{"formula": "ruthenium (Ru)", "sg": "P6₃/mmc", "case": "adsorbed atomic Si on the (0001) surface, B ledge (close-packed, triangular-microfacet riser) in an alternating A/B step train on the (01-19) vicinal plane, not reconstructed, 10.5 Å mean terrace width, one Si for each 8.1 Å of ledge", "xc": "r²SCAN+rVV10 on rescaled PBEsol geometries", "remark": "this method missed its lab check", "terrace-to-step segregation energy (lowest-energy site on each, positive for enrichment at steps) [eV]": 0.74, "ΔE_step per unit step length (Si, terrace → step) [meV/Å]": -92, "log₁₀ of the step/terrace Boltzmann population ratio per site at 25 °C (lowest-energy site of each, dilute limit)": 12.6, "log₁₀ of the step/terrace Boltzmann population ratio per site at 200 °C (lowest-energy site of each, dilute limit)": 7.9, "log₁₀ of the step/terrace Boltzmann population ratio per site at 400 °C (lowest-energy site of each, dilute limit)": 5.6}
{"formula": "iridium (Ir)", "sg": "Fm-3m", "case": "solute Ru on the (111) surface, surface: vicinal (332) (unreconstructed), step: B (close-packed, triangular microfacet), terrace width: 12.5 Å, line density: 1 Ru/8.1 Å of step, site: substitutional Ru_Ir (top layer, mid-terrace)", "xc": "r²SCAN+rVV10 on rescaled PBEsol geometries", "remark": "relaxed with another moment than this method's; a lower electronic state may be missing", "atomic magnetic moment of ruthenium [Bohr magnetons]": 0.0}
{"formula": "amorphous Ga-Zn mixed oxide with a molar Ga-to-Zn ratio of 1:5", "case": "Zn atom (bonded to 4 O; 3.33 Å from the defect) at an O vacancy holding one H (charge -1; as H on metal; the missing O was bonded to 1 Ga and 2 Zn; nearest metals Ga at 1.5 Å, Zn at 1.5 Å, Zn at 1.9 Å, Zn at 3.1 Å and Zn at 3.2 Å)", "xc": "r²SCAN", "remark": "such values missed their lab check; a learned potential made the glass; it may ionize in a larger cell; metals trap two of the electrons, and in HSE06 such forms are almost never as stable as charge +1", "⁶⁷Zn quadrupolar coupling constant C_Q [MHz]": -25.2, "η_Q": 0.80}
{"formula": "ordered Mg₀.₂₅Zn₀.₇₅Se", "sg": "P-43m", "case": "Pdᵢ, ordered alloy, at the chemical-potential limit that minimizes the defect formation energy, μ_Pd = -0.17 eV referenced to the element", "xc": "r²SCAN with HSE06 band edges", "remark": "a lower state may be missing; not checked against measurements", "ΔE_f(q = +2) with the Fermi energy at the VBM [eV]": 0.51, "ΔE_f(q = +1) with the Fermi energy at the VBM [eV]": 0.72, "ΔE_f(q = 0) with the Fermi energy at the VBM [eV]": 1.55, "ΔE_f(q = -1) with the Fermi energy at the VBM [eV]": 5.02, "defect formation energy at mid-gap [eV]": 1.55}